Q: What does r2SCAN+rVV10 give for the reaction Si-O + HBr → Si-Br + H-O of one molecule with one Si-O bond in normal-density amorphous SiO2 generated by bond switching (representative scissile bond of 1.6 Å, attacked Si center 4-fold coordinated by O, departing O 2-fold by Si with a bond angle of 147°) (remark: barely checked against measurements; the glass is a bond-switching model; probably about 0.2 eV too low, to judge by coupled cluster on molecules; the highest of 3 saddles; the attacked bond doesn't fully break; a higher saddle may lie on the way)?
A: The ΔE‡ (relative to the separated gas molecule and glass) is 1.96 eV and the E_act with respect to the molecule's most favorable state next to the bond is 1.94 eV.